Formula; Case; Functional; Remark; Result
fluorinated monoclinic HfO2(-111), with 18.3 F per nm², after adding 6.1 HF per nm²; one impact of a neutral 50 eV Ar atom, incident along the normal, aimed at a point 0.1 Å from the highest Hf atom, on a line that passes 1.11 Å from F 1.6 Å above the top and 1.72 Å from F 1.2 Å above the top, slab at 0 K, depths below the host's highest atom, negative above it; r2SCAN molecular dynamics; one trajectory, not a mean; "distance from the projectile to its nearest atom (at 0.8 fs) 3.22 Å; distance from the projectile to its nearest atom (at 5 fs) 2.62 Å; distance from the projectile to its nearest atom (at 9.2 fs) 2.06 Å; distance from the projectile to its nearest atom (at 13.6 fs) 1.64 Å; distance from the projectile to its nearest atom (at 18.5 fs) 1.67 Å; distance from the projectile to its nearest atom (at 25.2 fs) 1.55 Å"
α-cristobalite SiO₂(101) with 4.9 single silanols per nm², after adding 4.9 HCl per nm²; one impact of a neutral 25 eV Ar atom, incident along the normal, aimed at a point 0.1 Å from the highest Si atom, on a line that passes 1.42 Å from Cl 2.3 Å above the top and 0.07 Å from H 0.8 Å above the top, slab at 0 K, depths below the host's highest atom, negative above it; r2SCAN molecular dynamics; one trajectory, not a mean; "distance from the projectile to its nearest atom (at 1.2 fs) 3.70 Å; distance from the projectile to its nearest atom (at 7.1 fs) 3.11 Å; distance from the projectile to its nearest atom (at 13 fs) 2.56 Å; distance from the projectile to its nearest atom (at 19 fs) 2.12 Å; distance from the projectile to its nearest atom (at 24 fs) 1.96 Å; distance from the projectile to its nearest atom (at 26.7 fs) 1.99 Å"
Si(111), with one OH on each top Si atom; one impact of a neutral 25 eV Ar atom, incident along the normal, aimed at a point 0.1 Å from the highest Si atom, on a line that passes 0.70 Å from H 2.1 Å above the top and 0.18 Å from O 1.7 Å above the top, slab at 0 K, depths below the host's highest atom, negative above it; r2SCAN molecular dynamics; one trajectory, not a mean; "distance from the projectile to its nearest atom (at 1.2 fs) 2.96 Å; distance from the projectile to its nearest atom (at 7.1 fs) 2.34 Å; distance from the projectile to its nearest atom (at 13 fs) 1.80 Å; distance from the projectile to its nearest atom (at 20.3 fs) 1.62 Å; distance from the projectile to its nearest atom (at 21.4 fs) 1.61 Å; distance from the projectile to its nearest atom (at 44.6 fs) 2.35 Å"